At the r2SCANh level, ilmenite-type magnesium titanium trioxide shows a top Γ-point phonon frequency ν_max with the long-range dipole-dipole (LO-TO) correction of 834 cm⁻¹.

At the r2SCANh level, zinc-blende aluminum monophosphide shows a top Γ-point phonon frequency ν_max with the long-range dipole-dipole (LO-TO) correction of 506 cm⁻¹ and a LO phonon frequency at Γ of 506 cm⁻¹. As measured, AlP (F-43m) has a zone-centre LO phonon of 62.1 meV, or 501 cm⁻¹ (zincblende).

At the r2SCAN+D4 level, 2H-stannic sulfide (No. 164) shows a top Γ-point phonon frequency ν_max with the long-range dipole-dipole (LO-TO) correction of 359 cm⁻¹.

At the DFT-PBEsol level, double perovskite cesium sodium iron chloride shows a top Γ-point phonon frequency ν_max with the long-range dipole-dipole (LO-TO) correction of 286 cm⁻¹.

According to DFT-PBEsol, LiH (Fm-3m) has a top Γ-point phonon frequency ν_max with the long-range dipole-dipole (LO-TO) correction of 1080 cm⁻¹ and a LO phonon frequency at Γ of 1080 cm⁻¹. When it is measured, the zone-centre LO phonon is 1120 cm⁻¹ (natural Li, infrared reflectivity).

According to vdW-DF-cx, sodium iridate (Na₂IrO₃) (No. 12) (remark: the same as without the splitting, since it is a metal in vdW-DF-cx) has a top Γ-point phonon frequency ν_max with the long-range dipole-dipole (LO-TO) correction of 538 cm⁻¹.

At the PET-OMat, harmonic, on a structure that the potential relaxed and DFT didn't level, Be (P63/mmc) (remark: the same as without the splitting, since it has no polar mode) shows a top Γ-point phonon frequency ν_max with the long-range dipole-dipole (LO-TO) correction of 726 cm⁻¹.

At the HSE06+D3 level, rutile-type zinc(II) fluoride shows a top Γ-point phonon frequency ν_max with the long-range dipole-dipole (LO-TO) correction of 527 cm⁻¹.

At the r2SCANh level, 1T-zirconium(IV) selenide shows a top Γ-point phonon frequency ν_max with the long-range dipole-dipole (LO-TO) correction of 266 cm⁻¹.

At the revPBE+D3 level, 9R-barium ruthenium trioxide (remark: the same as without the splitting, since it is a metal in revPBE+D3) shows a top Γ-point phonon frequency ν_max with the long-range dipole-dipole (LO-TO) correction of 624 cm⁻¹.

At the RPBE level, EuPd₂Si₂ (No. 139) (remark: the same as without the splitting, since it is a metal in RPBE) shows a top Γ-point phonon frequency ν_max with the long-range dipole-dipole (LO-TO) correction of 336 cm⁻¹.

According to revPBE+D3, K₃GdF₆ (No. 14) has a top Γ-point phonon frequency ν_max with the long-range dipole-dipole (LO-TO) correction of 439 cm⁻¹.

At the revPBE level, neodymium gallium oxide (NdGaO₃) (No. 62) shows a top Γ-point phonon frequency ν_max with the long-range dipole-dipole (LO-TO) correction of 614 cm⁻¹.

At the BLYP level, cadmium silicon diphosphide chalcopyrite shows a top Γ-point phonon frequency ν_max with the long-range dipole-dipole (LO-TO) correction of 452 cm⁻¹.

According to PBEsol+U, on the crystal relaxed again in that, with a U of 2.8 eV on Cr, chromium sesquioxide (Cr₂O₃) (No. 167) has a top Γ-point phonon frequency ν_max with the long-range dipole-dipole (LO-TO) correction of 710 cm⁻¹.

At the HSE06+D3 level, pyrochlore yttrium dititanate shows a top Γ-point phonon frequency ν_max with the long-range dipole-dipole (LO-TO) correction of 822 cm⁻¹.

According to RPBE, B1 baria has a top Γ-point phonon frequency ν_max with the long-range dipole-dipole (LO-TO) correction of 373 cm⁻¹ and a LO phonon frequency at Γ of 373 cm⁻¹. In experiments on it, the zone-centre LO phonon is 425 cm⁻¹ (cubic).

At the DFT (LDA) level, sanmartinite (zinc tungsten oxide) shows a top Γ-point phonon frequency ν_max with the long-range dipole-dipole (LO-TO) correction of 897 cm⁻¹.

According to r2SCAN+D3, pyrophanite (manganese metatitanate) (No. 148) (remark: D3 may have made this false; with HSE06's ε∞) has a top Γ-point phonon frequency ν_max with the long-range dipole-dipole (LO-TO) correction of 771 cm⁻¹.

According to r2SCANh, rock-salt muriate of potash has a top Γ-point phonon frequency ν_max with the long-range dipole-dipole (LO-TO) correction of 211 cm⁻¹ and a LO phonon frequency at Γ of 211 cm⁻¹. Experiment gives it a zone-centre LO phonon of 214 cm⁻¹ (infrared reflectivity oscillator fit).

At the RPBE level, KEuGeS4 (P21) (remark: the same as without the splitting, since it is a metal in RPBE) shows a top Γ-point phonon frequency ν_max with the long-range dipole-dipole (LO-TO) correction of 377 cm⁻¹.

At the HSE06+D3 level, Co3O4 (Fd-3m) (remark: D3 may have made this false) shows a top Γ-point phonon frequency ν_max with the long-range dipole-dipole (LO-TO) correction of 760 cm⁻¹.

At the DFT (LDA) level, dipotassium chromate (K₂CrO₄) (No. 62) shows a top Γ-point phonon frequency ν_max with the long-range dipole-dipole (LO-TO) correction of 996 cm⁻¹.

At the r2SCAN+D3 level, rhombohedral Sb2Te3 (R-3m) shows a top Γ-point phonon frequency ν_max with the long-range dipole-dipole (LO-TO) correction of 174 cm⁻¹.

At the revPBE+D3 level, FeSb₂O₄ (No. 135) (remark: D3 may have made this false) shows a top Γ-point phonon frequency ν_max with the long-range dipole-dipole (LO-TO) correction of 691 cm⁻¹.

At the DFT-PBE level, Ta₂AlC MAX phase (remark: the same as without the splitting, since it is a metal in PBE) shows a top Γ-point phonon frequency ν_max with the long-range dipole-dipole (LO-TO) correction of 660 cm⁻¹.

At the revPBE level, Li2ZrF6 (P-31m) shows a top Γ-point phonon frequency ν_max with the long-range dipole-dipole (LO-TO) correction of 580 cm⁻¹.

According to revPBE+D3, cubic SrF2 (Fm-3m) has a top Γ-point phonon frequency ν_max with the long-range dipole-dipole (LO-TO) correction of 369 cm⁻¹ and a LO phonon frequency at Γ of 369 cm⁻¹. When SrF2 (Fm-3m) is measured, the zone-centre LO phonon is 366 cm⁻¹ (fluorite).

At the BLYP level, rock-salt europium monoselenide (remark: the same as without the splitting, since it is a metal in BLYP) shows a top Γ-point phonon frequency ν_max with the long-range dipole-dipole (LO-TO) correction of 114 cm⁻¹. In the lab, it shows a zone-centre LO phonon of 189 cm⁻¹ (cubic, 2 K, IR measurement).

At the PBE0 level, wurtzite aluminium nitride shows a top Γ-point phonon frequency ν_max with the long-range dipole-dipole (LO-TO) correction of 932 cm⁻¹. Experimentally, it has a zone-centre LO phonon of 916 cm⁻¹ (wurtzite, E1).

According to r2SCAN+D3, chalcopyrite ZnGeP2 (I-42d) has a top Γ-point phonon frequency ν_max with the long-range dipole-dipole (LO-TO) correction of 409 cm⁻¹.

At the r2SCAN0 level, layered perovskite distrontium titanate shows a top Γ-point phonon frequency ν_max with the long-range dipole-dipole (LO-TO) correction of 751 cm⁻¹.